DFT results

Within r2SCAN, intermetallic RuPdGa$_{2}$ in P4/mmm, no. 123 is found to have an unscreened Drude plasma energy of 5.28 eV, an unscreened plasma energy (minimum over polarisation directions) of 5.15 eV, a position of the lowest plasmon resonance of 19.19 eV, a solar absorptance of an opaque sample of 47 %, a T$_{vis}$ of a 10 nm film of 31 % and a width of the hyperbolic region of 0.00 eV.
Within HSE06, Ag$_{2}$PdN$_{4}$O$_{8}$ in P2$_{1}$/c, no. 14 is found to have a theoretical E$_{g}$ (direct) of 3.54 eV and a theoretical E$_{gap}$ with SO coupling of 3.52 eV.
Within r2SCAN, Ti2MoC3 in Pnma is found to have a ρλ along the worst axis of 42.5 ×10⁻¹⁶ Ω m².
Within r2SCAN, Sm$_{2}$Ru$_{2}$O$_{7}$ (samarium ruthenium oxide) in Fd-3m, no. 227 is found to have a Curie–Weiss temperature excluding 4f moments of -490 K.
intermetallic La$_{2}$FeRu$_{2}$ in Immm, no. 71 was studied in r2SCAN, where its n(Ru 4d) per atom summed over filled states equals 7.5 and its centre of gravity of the occupied Ru 4d states with respect to the Fermi energy equals -1.88 eV.
Within r2SCAN, Sc$_{2}$WMoC$_{3}$ (scandium tungsten molybdenum carbide) in Cm, no. 8 is found to have a bulk elastic modulus of 172 GPa.
K$_{3}$VO$_{10}$S$_{2}$ in P2$_{1}$, no. 4 was studied in r2SCAN, where its E_above_hull equals 7 meV atom⁻¹, its E$_{coh}$ equals 4.66 eV per atom and its volumetric mass density equals 2.52 g/cm3.
Ag$_{2}$RaSiS$_{4}$ in I222, no. 23 was studied in r2SCAN, where its electron DOS effective mass equals 0.29 mₑ, its electron effective density of states (Nc) at 300 K equals 4e+18 cm^-3, its energy separation between the two lowest conduction bands equals 1.56 eV, its m$_{h}$* equals 0.50 mₑ, its hole density-of-states effective mass equals 0.49 mₑ and its effective density of states for holes at T = 300 K equals 8.7e+18 cm^-3.
intermetallic BaIrIn$_{6}$ in P4/mmm, no. 123 was studied in r2SCAN, where its elastic constant C$_{11}$ equals 102 GPa, its elastic constant C$_{12}$ equals 38.2 GPa, its elastic constant C$_{13}$ equals 43.1 GPa, its elastic constant C$_{33}$ equals 92.4 GPa, its elastic constant C$_{44}$ equals 27.9 GPa and its elastic constant C$_{66}$ equals 31.4 GPa.
Within r²SCAN+rVV10, ErAgP2Se6 in P-31c is found to have a n(Ag 4d) per atom summed over filled states of 9.9, an occupied Ag 4d band center relative to the valence band maximum of -3.03 eV, a n(Er 5d) per atom summed over filled states of 1.8, a n(P 3p) per atom summed over filled states of 3.0, a n(Se 4p) per atom summed over filled states of 4.5 and an occupied Se 4p band center relative to the valence band maximum of -2.55 eV.
Within r²SCAN+rVV10, C$_{10}$H$_{14}$Cl$_{6}$N$_{4}$Sn in P-1, no. 2 is found to have a hole effective mass m$_{h}$* at 15° to the [110] axis of 9.4 mₑ, a hole effective mass m$_{h}$* at 17° to the [1−10] axis of 20 mₑ and a hole eff. mass (17° from ab-plane normal) of 29 mₑ.
Within r2SCAN, Sr$_{2}$Ga$_{3}$Si (strontium gallium silicide) in Fmmm, no. 69 is found to have a formation energy per atom of -0.6 eV per atom.
ZnNaHP$_{2}$O$_{7}$ in P-1, no. 2 was studied in r2SCAN, where its shortest H–O distance equals 1.05 angstrom, its shortest P–O distance equals 1.50 angstrom, its shortest Zn–O distance equals 2.02 angstrom and its shortest Na–O distance equals 2.35 angstrom.
Within r2SCAN, Na$_{5}$AlP$_{2}$O$_{8}$F$_{2}$ in P-3, no. 147 is found to have an electric field gradient (EFG) V$_{zz}$ at fluorine nuclei of 5.96 ×10²¹ V/m² and an EFG asymmetry parameter η at the F site of 0.19.
Sc$_{5}$Sb$_{2}$P in Pnma, no. 62 was studied in r2SCAN, where its average net Bader charge per Sc atom equals 1.29 e, its average net Bader charge per Sb atom equals -2.04 e and its average net Bader charge per P atom equals -2.34 e.
Within r2SCAN, intermetallic YSc$_{7}$ in Immm, no. 71 is found to have a formation energy per atom of 0.1 eV per atom.
Within r2SCAN, hexagonal dipalladium silicide is found to have a Pd-4d N(E$_{F}$) per eV per Pd atom of 0.11 and a Si-3p N(E$_{F}$) per eV per Si atom of 0.25.
Within r2SCAN, Ca6AgAl in I4/mmm is found to have a width of the hyperbolic region of 0.00 eV and an average interband ε₂ between 800 and 2500 nm of 27.
Within r²SCAN+U, NiSnP$_{2}$O$_{8}$ in P2$_{1}$/m, no. 11 is found to have an average net Bader charge per Ni atom of 1.45 e, an average net Bader charge per Sn atom of 2.70 e, an average net Bader charge per P atom of 3.87 e and an average net Bader charge per O atom of -1.49 e.
BiZn$_{2}$ScO$_{6}$ (bismuth zinc scandium oxide) in R3, no. 146 was studied in r2SCAN, where its electric field gradient (EFG) V$_{zz}$ at bismuth nuclei equals 2.77 ×10²¹ V/m², its EFG asymmetry parameter η at the Bi site equals 0.00, its abs(C$_{Q}$) for Bi equals 28.2 MHz, its Bi NQR frequency ν$_{NQR}$ (highest line) equals 4.70 MHz, its electric field gradient (EFG) V$_{zz}$ at scandium nuclei equals 0.80 ×10²¹ V/m² and its EFG asymmetry parameter η at the Sc site equals 0.00.
Within HSE06, Cs2LuScS4 in P-3m1 is found to have a theoretical band gap of 2.8 eV.
Within HSE06, C$_{4}$H$_{7}$Cl$_{3}$O in P2$_{1}$/c, no. 14 is found to have a theoretical band gap of 5.2 eV.
Within r²SCAN + SOC, intermetallic NbFeRuGa in F-43m, no. 216 is found to have an orbital moment μ$_{L}$ of Nb with magnetisation parallel to [1 −1 1] of -0.003 μB, an orbital moment μ$_{L}$ of Fe with magnetisation parallel to [1 −1 1] of 0.008 μB, an orbital moment μ$_{L}$ of Ru with magnetisation parallel to [1 −1 1] of 0.003 μB, an orbital moment μ$_{L}$ of Nb with magnetisation parallel to [110] of -0.001 μB, an orbital moment μ$_{L}$ of Fe with magnetisation parallel to [110] of 0.012 μB and an orbital moment μ$_{L}$ of Ru with magnetisation parallel to [110] of -0.001 μB.
intermetallic Ta$_{4}$CrMn in P4/mmm, no. 123 was studied in r2SCAN (remark: metallic, and in good metals electrons carry most of the heat), where its K/μ equals 2.69, its v$_{l}$ equals 4.75 km/s, its v$_{t}$ equals 2.37 km/s, its Debye velocity equals 2.66 km/s, its Debye temperature (Θ$_{D}$) equals 317 K and its glass limit of κ$_{lat}$ equals 0.84 W/mK.